Task: estimate the DFT-r2SCAN result for ScMgSb [P4/nmm, tetragonal].
Answer: G 33 GPa and Young's modulus 83 GPa

Task: estimate the DFT-PBEsol result for CaZr2N3 [P-3m1, trigonal].
Answer: G 147 GPa and Young's modulus 355 GPa

Q: What does DFT-PBEsol give for Ta2NbNi2RuB4 [Pmm2]?
A: The G is 169 GPa and the Young's modulus is 424 GPa.

Task: estimate the r2SCAN+rVV10 result for BaPdC2 [P4_1, tetragonal].
Answer: G 45 GPa and Young's modulus 114 GPa

Task: estimate the r2SCAN+U result for NiSb2O6 [P4_2/mnm, tetragonal].
Answer: G 103 GPa and Young's modulus 264 GPa

Q: What does r2SCAN+rVV10 give for CIPS (CuInP2S6)?
A: The G is 21 GPa and the Young's modulus is 52 GPa.

Task: estimate the DFT-r2SCAN result for hambergite (Be2(BO3)(OH)).
Answer: G 66 GPa and Young's modulus 156 GPa

In experiments on TiO2 (rutile, P42/mnm), the shear modulus is 112.4 GPa (298 K, isotropic average) and the Young's modulus is 290 GPa.
Q: What does DFT-r2SCAN give for hollandite TiO2 [I4/m]?
A: The G is 42 GPa and the Young's modulus is 111 GPa.

Task: estimate the r2SCAN+rVV10 result for TmCuMgS3 [R3m, rhombohedral].
Answer: G 30 GPa and Young's modulus 79 GPa

Task: estimate the r2SCAN+rVV10 result for NiPtS2Br2 [R-3m, rhombohedral].
Answer: G 23 GPa and Young's modulus 58 GPa

Task: estimate the r2SCAN+rVV10 result for In3GaS4 [Pm, monoclinic].
Answer: G 23 GPa and Young's modulus 57 GPa

Q: What does DFT-r2SCAN give for Mg4NiGe [P4/nbm, tetragonal]?
A: The G is 37 GPa and the Young's modulus is 92 GPa.

Q: What does DFT-r2SCAN give for BeGeAs2 [Pmc21]?
A: The G is 58 GPa and the Young's modulus is 139 GPa.

Task: estimate the DFT-r2SCAN result for ilmenite-type MgGeO3 [R-3].
Answer: G 108 GPa and Young's modulus 271 GPa

Task: estimate the DFT-r2SCAN result for LiSc3Zr4Tc16 [P3m1, trigonal].
Answer: G 34 GPa and Young's modulus 96 GPa

Q: What does r2SCAN+U give for spinel Cu2GeO4 [I41/amd]?
A: The G is 61 GPa and the Young's modulus is 157 GPa.

Q: What does DFT-r2SCAN give for Rb3Ca2VMo2O12 [C2/c]?
A: The G is 24 GPa and the Young's modulus is 60 GPa.

Task: estimate the DFT-r2SCAN result for MnTa2Si4N9 [P3m1].
Answer: G 69 GPa and Young's modulus 169 GPa

In the lab, ZrCu (amorphous) shows a shear modulus of 31.3 GPa and a Young's modulus of 83.5 GPa.
Q: What does DFT-r2SCAN give for B2 ZrCu?
A: The G is 40 GPa and the Young's modulus is 109 GPa.

Task: estimate the r2SCAN+rVV10 result for Hf2Te3 [R-3].
Answer: G 40 GPa and Young's modulus 99 GPa

Task: estimate the DFT-PBEsol result for AgTa3O8 [P-1].
Answer: G 44 GPa and Young's modulus 120 GPa

Q: What does r2SCAN+rVV10 give for HfSnS3 [Cmc2_1, orthorhombic]?
A: The G is 31 GPa and the Young's modulus is 75 GPa.

Q: What does r2SCAN+rVV10 give for ThAsTe2 [Cmcm, orthorhombic]?
A: The G is 29 GPa and the Young's modulus is 74 GPa.

Q: What does DFT-r2SCAN give for Mg4HfN4 [P2/m, monoclinic]?
A: The G is 65 GPa and the Young's modulus is 168 GPa.